{"compound": "Li2SnN2", "space_group": "P-3m1", "system": "+2.25% [0001]/[1-100] shear strain", "method": "r2SCAN+rVV10", "energy relative to the unstrained cell [meV/atom]": 1.537, "shear stress [GPa]": 2.200}
{"compound": "LaCrGe3", "space_group": "P63/mmc", "system": "(11-20) plane strained biaxially by +3%", "method": "PET-OMat-S (machine-learned potential)", "energy relative to the unstrained cell [meV/atom]": 16.95, "mean in-plane stress, positive in tension [GPa]": 4.481}
{"compound": "BP", "space_group": "P-6m2", "system": "(0001) plane strained biaxially by -2%", "method": "DFT (LDA)", "energy relative to the unstrained cell [meV/atom]": 22.86, "mean in-plane stress, positive in tension [GPa]": -12.24}
{"compound": "CaZn2", "space_group": "P6/mmm", "system": "(0001) plane strained biaxially by +2%", "method": "MACE-MPA-0 (machine-learned potential)", "energy relative to the unstrained cell [meV/atom]": 4.722, "mean in-plane stress, positive in tension [GPa]": 1.706}